Computed values

transition-state theory on rev-vdW-DF2//r²SCAN+rVV10 run on amorphous HfO₂ bearing 6.7 fluorine atoms per square nanometer, reaction C4H9S* → C4H8 + S* + H* at a full inhibitor layer of butanethiol (bound by BuSH + F* → C4H9S* + HF; 4.2 per nm²), surface cell area 1.19 nm² (remark: r2SCAN+rVV10 missed its lab check on layers' densities and losses; one patch of a glass that a learned potential made; the loss may only thin the layer; the slab has a lower form) finished: log10 of the net turnover frequency in s⁻¹ at 150 °C, neglecting competing reactions = -11.2, log10 of the net turnover frequency in s⁻¹ at 250 °C, neglecting competing reactions = -6.5, log10 of the net turnover frequency in s⁻¹ at 350 °C, neglecting competing reactions = -3.4, log10 of the net turnover frequency in s⁻¹ at 450 °C, neglecting competing reactions = -1.1